Formula  Symmetry  Theory  net spin moment [μB/atom]
BiTh2N2  I4/mmm  r2SCAN  0.00
CaRh2O4  Pnma  r2SCAN  0.00